PET-MAD-S 1.6 (machine-learned potential) gives BaIn$_2$Ga$_2$ in I4/mmm (biaxially strained by +1.2% in the (110) plane) (remark: without LO-TO splitting) a highest Γ-point phonon frequency of 194 cm⁻¹.
PBEsol predicts that Mg$_2$ZnO$_3$ in Cc (biaxially strained by -1.2% in the (001) plane) has a mean atomic volume of 12 Å³/atom.
PBEsol predicts that CsRbNa$_2$TiTe$_4$ in P2 has an orientationally averaged effective hole mass (harmonic average) of 0.817 m_0, a maximum zone-centre vibrational frequency of the computational cell of 284.4 cm⁻¹ and an energy relative to the composition-weighted average of Cs$_2$Na$_2$TiTe$_4$ and Rb$_2$Na$_2$TiTe$_4$ in their C222 forms of -1.195 meV/atom.
LDA gives B$_2$PSb in R3m a computed smallest valence-to-conduction band gap at the same k-point of 1.098 eV.